DFT results

We ran PBE on a Mn dopant on a Cd site in tetragonal CdS [I4̄m2] (25% Mn-doped, under +2% (001) epitaxial strain) and found that its unit-cell edge length a is 4.275 Å, its unit-cell parameter c is 5.522 Å, its average distance from the dopant site to its 4 nearest neighbors is 2.431 Å and its relative change in volume per atom is -4.061 %.